Simulation summary

- Th2Ni17-type Yb2Fe17: r²SCAN average volume per atom 13.7 A^3/atom
- LaAu4Cd2 (I4/mmm): r²SCAN average volume per atom 20.8 A^3/atom
- RbV2WO8 (C2/m): r2SCAN+U average volume per atom 17.3 A^3/atom
- RbTlWBr6 (P-31c): r2SCAN+U+rVV10 average volume per atom 36.8 A^3/atom
- PaTc2Ga (P4/mmm): r²SCAN average volume per atom 16.8 A^3/atom
- YCoBr (P-3m1): r2SCAN+rVV10 average volume per atom 23.6 A^3/atom
- Ca3Pd4P4 (Immm): r²SCAN average volume per atom 18.3 A^3/atom
- CsRbGeTe3 (C2/m): r2SCAN+rVV10 average volume per atom 42.6 A^3/atom
- ScInAl (P-6m2): r²SCAN average volume per atom 20.3 A^3/atom
- CaPtAl4 (Pmma): r²SCAN average volume per atom 18.7 A^3/atom
- C14H15NO2S2 (P21): r2SCAN+rVV10 average volume per atom 10.1 A^3/atom
- Pu3Br7Cl (P3m1): r2SCAN+rVV10 average volume per atom 35.6 A^3/atom